Simulation summary

- CoSi2 (cobalt disilicide), (112) slab, CaF2 type, unreconstructed, vicinal of (111), intact Si-Co-Si terrace layer, 2nd lowest-energy edge (PBEsol, midpoint μ), min. CN = 5 at Si, stoichiometric: LDA on rescaled PBEsol geometries (remark: not checked against measurements) surface energy γ 2.3 J/m2
- a free-standing (100) film of 6 cation layers cut from non-polar orthorhombic (Pbcn) HfO2, indexed on a 4.9 × 5.7 × 5.2 Å cell, at +3% biaxial strain, bare: r²SCAN+rVV10 (remark: not checked against measurements) surface energy γ (mean of both faces, relative to the equally strained crystal) 2.1 J/m2, energy difference ΔE relative to the undeformed monoclinic (P21/c) bulk crystal 830.7 meV per cation, relative energy of the identically strained bulk counterpart (unstrained monoclinic P21/c bulk taken as zero) 158.1 meV per cation, vacuum-level difference ΔE_vac between the two sides (absolute value) 0.00 eV